First-principles data

Compound, System, Theory, Remark, "Infrared intensity (per cell, field normal to the surface) [km/mol]"
"β-Si3N4(0001) (NH2: 6.0 nm⁻², NH: 6.0 nm⁻²)", "band of the symmetric Ru-C stretch of CH bonded to two C and Ru (mixed with the skeletal bend at Ru bonded to five C and N; one mode per cell) at the reacting site after the step N-H* + Ru(EtCp)(dmpd) → N-Ru(EtCp)* + Hdmpd (dmpd = 2,4-dimethylpentadienyl), cell area 1.5 nm²", rev-vdW-DF2, "not checked against measurements; the product may have lower forms; less sure, as it couples to atoms that were held", 0.4
(101)-oriented alpha-cristobalite SiO2 with 4.9 Q3 Si-OH surface sites per nm², "band of the antisymmetric C-H stretch of CH3 bonded to C (4 modes per cell) at the reacting site after the step O-SiMe3* + AlMe2(OiPr) → O-AlMe(OiPr)* + SiMe4 (earlier: SiMe3(NMe2) binds at O-H and loses NMe2 as HNMe2), cell area 1.6 nm²", r2SCAN+rVV10, not checked against measurements; the product may have lower forms, 23
clean Mo(110), "band of the C-H stretch of CH2 bonded to three Mo (the higher in wavenumber of 2 such; one mode per cell) at the reacting site after the step Me* → CH2* + H* (earlier: Me is adsorbed alone), cell area 1.1 nm²", rev-vdW-DF2, not checked against measurements; the product may have lower forms, 1.4
(2×1)-reconstructed Si(100) surface with each dimer atom capped by a single H, "band of the bend of CH bonded to two C and Si (mixed with the bend of CH bonded to two C; C-C stretch of CH bonded to two C; the 3rd highest in wavenumber of 3 such; one mode per cell) at the reacting site after the step Si-H* + CoCp2 → Si-C5H5* + CoH(C5H5), cell area 1.2 nm²", DFT (PBEsol), not checked against measurements; the product may have lower forms, 3.2